HSE06 on r2SCAN geometries run on H-passivated Si(111) (initially one H per top-layer Si) with HF added at a coverage of 0.9 nm⁻², recoil ejection of SiF from the surface, SiF with 3 Si-Si bonds to the surface given a translational kick straight out along the normal, its Si starting 1.63 Å under the highest atom, in a 1.15 nm² cell at 0 K (remark: the same calculation in r2SCAN missed its lab check on differences between elements' cohesive energies) finished: energy required to fully detach neutral SiF without re-optimisation of either fragment = 6.72 eV
r2SCAN+rVV10 on r2SCAN geometries run on rearranged form of amorphous SiO2 with OH, recoil ejection of OH from the surface, recoil group: whole OH, direction: outward normal, surface attachment: 1 O-Si bond, depth of group's O below highest atom: 0.31 Å, cell: 1.45 nm², temperature: 0 K (remark: not checked against measurements; a learned potential made the glass) finished: energy required to fully detach neutral OH without re-optimisation of either fragment = 6.11 eV